Calculations on HgZnSeS (#9) with PET-OMAD-S (machine-learned potential) yield a polycrystalline shear wave velocity of 1.811 km s⁻¹ and a Debye characteristic temperature from elastic data of 211.2 K. With MACE-MPA-0 (machine-learned potential), we obtain for Mn₃FeNi₂Al₆ (#65) a polycrystalline shear wave velocity of 3.589 km s⁻¹ and a Debye characteristic temperature from elastic data of 511.3 K. With PBEsol, we obtain for MgHgBeS3 (Imm2) a polycrystalline shear wave velocity of 2.258 km s⁻¹ and a Debye characteristic temperature from elastic data of 277.3 K. With PBEsol, we obtain for Li₂YSbSe₄ (#10) a polycrystalline shear wave velocity of 2.305 km s⁻¹ and a Debye characteristic temperature from elastic data of 270.4 K. Calculations on MgScZnGa (#47) with PBEsol yield a polycrystalline shear wave velocity of 3.049 km s⁻¹ and a Debye characteristic temperature from elastic data of 386.5 K. With r²SCAN, we obtain for Ba₂PbGeO₆ (#4) a polycrystalline shear wave velocity of 2.075 km s⁻¹ and a Debye characteristic temperature from elastic data of 261.8 K. With PBEsol, we obtain for Cd₂Zn₂SSe₃ (#38) a polycrystalline shear wave velocity of 2.004 km s⁻¹ and a Debye characteristic temperature from elastic data of 231.5 K. Calculations on Ag₄Cu₄BiSb₃ (#215) with MACE-MPA-0 (machine-learned potential) yield a polycrystalline shear wave velocity of 1.455 km s⁻¹ and a Debye characteristic temperature from elastic data of 178.5 K. Calculations on Mg3Zn3S2Se2Te2 (P1) with PBEsol yield a polycrystalline shear wave velocity of 2.179 km s⁻¹ and a Debye characteristic temperature from elastic data of 249.3 K. With PBEsol, we obtain for Ga₃Al₄P₃As₄ (#160) a polycrystalline shear wave velocity of 3.368 km s⁻¹ and a Debye characteristic temperature from elastic data of 399.7 K. Calculations on Sc₆Ni₂RuIr₃ (#12) with MACE-MPA-0 (machine-learned potential) yield a polycrystalline shear wave velocity of 2.614 km s⁻¹ and a Debye characteristic temperature from elastic data of 342.4 K. With SevenNet-0 (machine-learned potential), we obtain for LiCuGa2Se2S2 (C2) a polycrystalline shear wave velocity of 2.231 km s⁻¹ and a Debye characteristic temperature from elastic data of 268.0 K. With PBEsol, we obtain for In₄Ge₂TeS (#82) a polycrystalline shear wave velocity of 1.925 km s⁻¹ and a Debye characteristic temperature from elastic data of 206.7 K. Calculations on VCu₂Pd (#139) with SevenNet-0 (machine-learned potential) yield a polycrystalline shear wave velocity of 1.993 km s⁻¹ and a Debye characteristic temperature from elastic data of 285.1 K. Calculations on Ni2PdPt3Sb6 (R-3) with MACE-MPA-0 (machine-learned potential) yield a polycrystalline shear wave velocity of 1.891 km s⁻¹ and a Debye characteristic temperature from elastic data of 232.6 K. Calculations on Sr2Ca4Te3Se3 (C2/m) with MACE-MPA-0 (machine-learned potential) yield a polycrystalline shear wave velocity of 2.481 km s⁻¹ and a Debye characteristic temperature from elastic data of 259.3 K.